First-principles data

1. hafnium titanium carbide (Hf3TiC4) (Cmmm, no. 65), manganese substituting for titanium, 1/4 substitution: DFT (r2SCAN) DOS near E_F (about ±0.4 eV) 0.129 states/eV per atom, spin polarization around the Fermi energy 0.72 %, total spin moment per cell 2.757 Bohr magnetons, highest spin magnetic moment among all atomic sites 2.901 Bohr magnetons
2. Au-Bi compound Au2Bi (Fd-3m, no. 227), neutral missing bismuth atom, 24 atoms/cell: DFT (PBE) DOS near E_F (about ±0.4 eV) 0.335 states/eV per atom
3. zirconium niobium molybdenum sulfide (ZrNbMo2S8) (P3m1, no. 156): vdW-DF-C09 DOS near E_F (about ±0.4 eV) 0.277 states/eV per atom
4. rock-salt titanium nitride: DFT (LDA) DOS near E_F (about ±0.4 eV) 0.417 states/eV per atom
5. tungsten molybdenum nitride (WMoN2) (P3m1, no. 156), at a (0001) biaxial strain of -2%: rSCAN DOS near E_F (about ±0.4 eV) 0.355 states/eV per atom
6. tungsten germanide (W5Ge3) (P6_3/mcm, no. 193): DFT (r2SCAN) DOS near E_F (about ±0.4 eV) 0.668 states/eV per atom
7. magnesium gallium phosphide (MgGa2P2) (P6_3/mmc, no. 194), yttrium substituting for magnesium, 12.5% Y doping: DFT (PBE) DOS near E_F (about ±0.4 eV) 0.097 states/eV per atom
8. La-Au-Al compound LaAuAl3 (I4mm, no. 107), indium substituting for aluminum (4-fold site), 1/15 substitution: revPBE DOS near E_F (about ±0.4 eV) 0.295 states/eV per atom
9. Hf2TeSe3 (P-3m1, no. 164): PBE+D3(BJ) DOS near E_F (about ±0.4 eV) 0.159 states/eV per atom
10. Y-Ga compound YGa2 (P6/mmm, no. 191), tin substituting for gallium, 25% Sn doping: optB86b-vdW DOS near E_F (about ±0.4 eV) 0.358 states/eV per atom
11. yttrium aluminum silicide (Y2AlSi2) (Immm, no. 71), indium substituting for aluminum, 25% In doping: PW91 DOS near E_F (about ±0.4 eV) 0.421 states/eV per atom
12. manganese (Fm-3m, no. 225): DFT (LDA) DOS near E_F (about ±0.4 eV) 1.393 states/eV per atom, arithmetic mean of the Voigt and Reuss shear moduli 146.4 GPa, Hill Young's modulus E_H 385.0 GPa, single-crystal elastic constant C11 474.9 GPa, single-crystal elastic constant C12 283.0 GPa, single-crystal elastic constant C44 194.3 GPa [measured: Mn (I-43m): shear modulus = 79.43 GPa, Young's modulus = 200 GPa (293 K)]
13. osmium iron boride (OsFe3B4) (Pm, no. 6): MS2 DOS near E_F (about ±0.4 eV) 0.564 states/eV per atom, spin polarization around the Fermi energy -42.90 %, highest spin magnetic moment among all atomic sites 2.090 Bohr magnetons
14. FePtNi (P3m1), Cu substituting for Pt, 25% Cu: RPBE DOS near E_F (about ±0.4 eV) 0.921 states/eV per atom, spin polarization around the Fermi energy -50.18 %, total spin moment per cell 14.14 Bohr magnetons, highest spin magnetic moment among all atomic sites 2.742 Bohr magnetons
15. ruthenium iridium oxide (RuIrO4) (P-42_1m, no. 113), bismuth substituting for ruthenium, 1/4 substitution: DFT (PBEsol) DOS near E_F (about ±0.4 eV) 0.545 states/eV per atom
16. NbTiCN (P-1, no. 2), neutral missing titanium atom, 32 atoms/cell: DFT (r2SCAN) DOS near E_F (about ±0.4 eV) 0.298 states/eV per atom
17. SnZnAsSb (R3m, no. 160): DFT (r2SCAN) DOS near E_F (about ±0.4 eV) 0.043 states/eV per atom
18. Al-Cu compound Al2Cu (P2/m, no. 10), indium substituting for aluminum (next to 8 Al and 4 Cu), 1/24 substitution: LAK DOS near E_F (about ±0.4 eV) 0.295 states/eV per atom
19. C15 Ni2Zr: DFT (PBE) DOS near E_F (about ±0.4 eV) 1.020 states/eV per atom
20. TiGeSi (Fdd2, no. 43), gallium substituting for silicon, 1/12 substitution: DFT (r2SCAN) DOS near E_F (about ±0.4 eV) 0.353 states/eV per atom
21. Pt3TeSe5 (P3m1, no. 156): r2SCAN+D3(BJ) (remark: doubtful: the average over energy may be far from the value at the Fermi level itself, and can even change the other way) DOS near E_F (about ±0.4 eV) 0.225 states/eV per atom
22. Rb2SbCl6 (Fm-3m), S substituting for Cl, 1 in 24: PBE+D3(BJ) DOS near E_F (about ±0.4 eV) 0.215 states/eV per atom
23. cadmium germanium phosphide (R3m, no. 160), aluminum substituting for germanium, 1/7 substitution: DFT (PBEsol) DOS near E_F (about ±0.4 eV) 0.248 states/eV per atom
24. Nb2CSn MAX phase (P63/mmc), O substituting for C, 25% O: LAK DOS near E_F (about ±0.4 eV) 0.462 states/eV per atom
25. TiNbB2 (Amm2), neutral H interstitial, 28-atom cell: rev-vdW-DF2 (remark: doubtful: the average over energy may be far from the value at the Fermi level itself, and can even change the other way) DOS near E_F (about ±0.4 eV) 0.376 states/eV per atom
26. Au-Ga compound AuGa (Pnma, no. 62): PW91 (remark: doubtful: the k-mesh, or the interpolation on it, may be too coarse) DOS near E_F (about ±0.4 eV) 0.287 states/eV per atom
27. Ca-Au-Cd compound CaAu2Cd (Fm-3m, no. 225), silver substituting for gold, 1/16 substitution: WC DOS near E_F (about ±0.4 eV) 0.370 states/eV per atom
28. Ta2W3N5 (P-6m2), C substituting for N (next to 6 Ta), 20% C: rev-vdW-DF2 DOS near E_F (about ±0.4 eV) 0.399 states/eV per atom
29. Pb2Pd3As (R-3m): AM05 DOS near E_F (about ±0.4 eV) 0.439 states/eV per atom
30. rubidium arsenide (P6_3/mmc, no. 194), silicon substituting for arsenic, 1/6 substitution: DFT (PBEsol) (remark: doubtful) DOS near E_F (about ±0.4 eV) 0.322 states/eV per atom
31. lanthanum diantimonide (Cmce, no. 64), neutral interstitial hydrogen, 24 atoms/cell: DFT (r2SCAN) (remark: doubtful) DOS near E_F (about ±0.4 eV) 0.282 states/eV per atom
32. CrFeB4 (P-6m2): r2SCAN+rVV10 DOS near E_F (about ±0.4 eV) 0.436 states/eV per atom